DFT results

| Crystal | Symmetry | Functional | D_calc [g/cm3] | Formation energy with respect to competing phases [meV per atom] | Cohesive energy [eV atom⁻¹] | DOS at E_F [per eV per atom] |
|---|---|---|---|---|---|---|
| La3Pt4 | Immm | r2SCAN | 11.63 | 25 | 6.13 | 0.64 |